DFT (r2SCAN) gives BaGe4O9 [Pnc2] a bulk modulus of 97 GPa. DFT (r2SCAN) predicts that Pa2CuAu3 [P6/mmm, No. 191] has a volume of 20.1 Å³ per atom.